{"compound": "CaPu(BO3)2", "space_group": "R-3, #148", "method": "DFT (r2SCAN)", "magnetic moment [Bohr magnetons per atom]": 0.40}
{"compound": "C18H21O6P", "space_group": "P1, #1", "method": "r2SCAN+rVV10", "minimum carbon–hydrogen bond distance d_min [Å]": 1.08, "minimum carbon–oxygen bond distance d_min [Å]": 1.20, "nearest-neighbour C–C distance [Å]": 1.36, "minimum phosphorus–oxygen bond distance d_min [Å]": 1.47}
{"compound": "yttrium ruthenium silicide YRuSi2", "space_group": "P21/m, #11", "method": "DFT (r2SCAN)", "bare Drude plasma energy [eV]": 3.79, "smallest eigenvalue of the unscreened plasma frequency tensor [eV]": 2.88, "lowest plasmon frequency [eV]": 17.96, "solar absorptance of an opaque sample [%]": 52, "visible light transmission (VLT) through a 10 nm film [%]": 32, "width of the photon-energy range with hyperbolic dispersion [eV]": 0.00}
{"compound": "Ba9Mg4N", "space_group": "I4/m", "method": "DFT (r2SCAN)", "logarithmic volume derivative of the magnetic moment": 0.44, "B [GPa]": 13.8}
{"compound": "NbTeSe", "space_group": "R3m, #160", "method": "r2SCAN+rVV10", "width of the photon-energy range with hyperbolic dispersion [eV]": 0.08, "mean imaginary dielectric constant ε₂ due to interband transitions at wavelengths of 800 to 2500 nm": 6.0}
{"compound": "calcium nickel palladium boride Ca3Ni6PdB2", "space_group": "R-3m, #166", "method": "DFT (r2SCAN)", "CIE 1976 lightness": 78, "CIE a*": 0.00, "b* (CIELAB color)": 2, "C*_ab": 2}
{"compound": "Nb-Mn-Ni compound NbMnNi6", "space_group": "P4/mmm, #123", "method": "DFT (r2SCAN)", "magnitude of C_Q(Mn) [MHz]": 1.40, "highest pure quadrupole resonance frequency of manganese [MHz]": 0.420}
{"compound": "Sc-Co-In compound Sc12Co5In", "space_group": "Immm, #71", "method": "DFT (r2SCAN)", "partial DOS of Sc 3d states at E_F per eV and Sc atom": 0.47, "partial DOS of Co 3d states at E_F per eV and Co atom": 0.26, "partial DOS of In 5s states at E_F per eV and In atom": 0.007, "partial DOS of In 5p states at E_F per eV and In atom": 0.35}
{"compound": "lanthanum rhodium palladium arsenide La2RhPd3As4", "space_group": "P-4m2, #115", "method": "DFT (r2SCAN)", "worst-axis resistivity scaling figure of merit ρ_0 × λ [×10⁻¹⁶ Ω m²]": 47.3}
{"compound": "C6H16Ag2Cl4N2", "space_group": "P21/c, #14", "method": "r2SCAN+rVV10", "average Bader volume of Ag [Å^3]": 21.5, "average Bader volume of C [Å^3]": 8.1, "average Bader volume of N [Å^3]": 10.1, "average Bader volume of H [Å^3]": 5.3, "average Bader volume of Cl [Å^3]": 30.3}
{"compound": "Y4ScS4", "space_group": "I4/m", "method": "DFT (r2SCAN)", "absorption cross section per particle volume (C_abs/V) for a small sphere immersed in water, 400 to 700 nm [μm²/μm³]": 40, "absorption cross section per particle volume (C_abs/V) for a small sphere immersed in water, 700 to 1350 nm [μm²/μm³]": 5.3}
{"compound": "Ti-Ta-Mo compound Ti2TaMo2", "space_group": "R-3m, #166", "method": "DFT (r2SCAN)", "ε″ (interband, 3 eV)": 23, "ε″ (interband, 5 eV)": 14}